Calculated properties

Within DFT (r2SCAN), Zr5CuBi3 (P63/mcm) is found to have an energy of formation of -0.48 eV/atom.
LaAuAsF (P4/nmm) was studied in DFT (r2SCAN), where its energy of formation equals -2.08 eV/atom.
Within r2SCAN+rVV10, antimony trichloride difluoride (I-4) is found to have an energy of formation of -1.54 eV/atom.
Within DFT (r2SCAN), Dy2Co3Si5 (C2/c) is found to have an energy of formation of -0.73 eV/atom.
C15b Laves phase MgCu4Sn was studied in DFT (r2SCAN), where its energy of formation equals -0.12 eV/atom.
K3Ba2CeO6 (C2/m) was studied in DFT (r2SCAN), where its energy of formation equals -2.38 eV/atom.
Within DFT (r2SCAN), Ni3IrB2 (C2/m) is found to have an energy of formation of -0.22 eV/atom.
Ca2Ni3ZnAs4 (P-4m2) was studied in DFT (r2SCAN), where its energy of formation equals -0.69 eV/atom.
Na3CaIn3Cl8 (R-3m) was studied in r2SCAN+rVV10, where its energy of formation equals -1.77 eV/atom.
Sc3Rh2PtGa3 (P-62m) was studied in DFT (r2SCAN), where its energy of formation equals -0.97 eV/atom.
TmHBrCl (P63mc) was studied in r2SCAN+rVV10, where its energy of formation equals -1.93 eV/atom.
Pd7GaAs2Te2 (I4/mmm) was studied in DFT (r2SCAN), where its energy of formation equals -0.41 eV/atom.
Within DFT (r2SCAN), Mg2NiPd (P4/mmm) is found to have an energy of formation of -0.40 eV/atom.
Cs3Sr2NpSe6 (C2/m) was studied in r2SCAN+rVV10, where its energy of formation equals -1.77 eV/atom.
CaPdAgGe2 (I-4m2) was studied in DFT (r2SCAN), where its energy of formation equals -0.50 eV/atom.
Within DFT (r2SCAN), W2RuB2 (Pnnm) is found to have an energy of formation of -0.32 eV/atom.
Within r2SCAN+U+rVV10, Cs2WBr6 (Fm-3m) is found to have an energy of formation of -1.35 eV/atom. In the lab, it shows a formation enthalpy of -1132 kJ/mol (single crystal, 298 K).
Nb2PdTe5 (C2/m) was studied in r2SCAN+rVV10, where its energy of formation equals -0.49 eV/atom.
KNaLiBr3 (P21/m) was studied in r2SCAN+rVV10, where its energy of formation equals -1.80 eV/atom.
Sr2Pt3Ga4Ge (P-4m2) was studied in DFT (r2SCAN), where its energy of formation equals -0.81 eV/atom.
Within DFT (r2SCAN), LaNiPdGe2 (P4/nmm) is found to have an energy of formation of -0.81 eV/atom.
Within DFT (r2SCAN), Y2Pd4InSi3 (P-4m2) is found to have an energy of formation of -0.86 eV/atom.
FrCuPuTe3 (Cmcm) was studied in r2SCAN+rVV10, where its energy of formation equals -1.01 eV/atom.
Ti2Fe5SiB2 (P4/mbm) was studied in DFT (r2SCAN), where its energy of formation equals -0.39 eV/atom.
AcCdSi (Imma) was studied in DFT (r2SCAN), where its energy of formation equals -0.55 eV/atom.
EuAl2Si2 (P-3m1) was studied in DFT (r2SCAN), where its energy of formation equals -0.40 eV/atom.
Within DFT (r2SCAN), Hf2PTe (P63/mmc) is found to have an energy of formation of -1.14 eV/atom.
Rb2AgVBr6 (C2/m) was studied in r2SCAN+U+rVV10, where its energy of formation equals -1.32 eV/atom.
CoIr2Zn (R3m) was studied in DFT (r2SCAN), where its energy of formation equals -0.09 eV/atom.
Within r2SCAN+rVV10, C30H38N4O6S2 (P-1) is found to have an energy of formation of -0.23 eV/atom.
Zr2FePt9 (P4/mmm) was studied in DFT (r2SCAN), where its energy of formation equals -0.84 eV/atom.
CaMn2ZrO6 (R3) was studied in r2SCAN+U, where its energy of formation equals -2.81 eV/atom.